When titanium dioxide (TiO2) (space group I4/mmm) is calculated with DFT-r2SCAN, the electrons per atom (filled shells, Ti 3d) is 2.0, the band centre from the valence band top (filled shells, Ti 3d) is -3.24 eV, the electrons per atom (filled shells, O 2p) is 4.9 and the band centre from the valence band top (filled shells, O 2p) is -2.48 eV.
We ran DFT-r2SCAN on LaRhPt (space group Imma) and found that its electrons per atom (filled shells, La 5d) is 2.2, its band centre from the Fermi level (filled shells, La 5d) is -3.07 eV, its electrons per atom (filled shells, La 4f) is 0.2, its band centre from the Fermi level (filled shells, La 4f) is -2.24 eV, its electrons per atom (filled shells, Rh 4d) is 8.3 and its band centre from the Fermi level (filled shells, Rh 4d) is -2.38 eV.